- TlRbGeCl5Br [Imm2, no. 44]: DFT-HSE06 theoretical energy gap 2.78 eV
- V2MoIr [P4/mmm]: DFT-PBEsol single-crystal elastic constant C13 231.0 GPa, single-crystal elastic constant C33 313.6 GPa, single-crystal elastic constant C44 113.9 GPa, Poisson's ratio ν_H in the Hill approximation 0.335, isotropic aggregate V_P 5.853 km s⁻¹, aggregate shear-wave velocity V_S 2.917 km s⁻¹
- WVCN [P3m1, no. 156]: vdW-DF-cx formation energy -0.71 eV per atom
- wurtzite beryllium sulfide, external pressure of 3 GPa: DFT-r2SCAN a 3.403 angstrom, c-axis lattice parameter 5.613 angstrom, mass density 2.423 g/cc, average distance from each atom to its closest neighbor 2.089 angstrom, smallest first-neighbour distance of sulfur 2.089 angstrom, maximum first-shell S–neighbour separation r_max 2.098 angstrom; vs experiment: BeS (cubic, F-43m) at ambient pressure: density = 2.36 g/cm³ (298 K)
- orthorhombic antimony trisulfide: r²SCAN+D3(BJ) (remark: without LO-TO splitting) highest phonon wavenumber at q = 0 (without LO–TO splitting) 345 cm⁻¹
- InBiS4 [P2/c]: DFT-HSE06 formation energy -0.22 eV per atom
- cubic cadmium sulfide [F-43m, no. 216], (110) in-plane biaxial strain of +1%: r²SCAN-L theoretical energy gap 1.25 eV; vs experiment: unstrained CdS (sphalerite, F-43m): band gap = 2.42 eV (298 K)
- AgSrO2 [P4/mmm, no. 123], +1.6% uniaxial deformation along [001]: DFT (LDA) DOS within ~0.2 eV of E_F 0.160 states/eV per atom, average electron speed at the Fermi level 8.037 10⁵ m/s, strain energy E_s 1.683 meV atom⁻¹, longitudinal stress in uniaxial tension (+) or compression (−) 2.299 GPa
- Ga3CdBa [I-4m2, no. 119]: PET-MAD-S 1.6 (machine-learned potential) formation energy -0.47 eV per atom
- SnGeSTe [Pm], -0.5% biaxial strain in the (100) plane: DFT-PBEsol (remark: without LO-TO splitting) highest phonon wavenumber at q = 0 (without LO–TO splitting) 220 cm⁻¹
- AuYC2 [Amm2, no. 38], fixed YRhC2 cell: DFT-HSE06 DOS within ~0.2 eV of E_F 0.183 states/eV per atom, average electron speed at the Fermi level 6.372 10⁵ m/s
- lithium indium oxide [R3m, no. 160]: DFT-PBEsol electron effective mass m* 0.33 m₀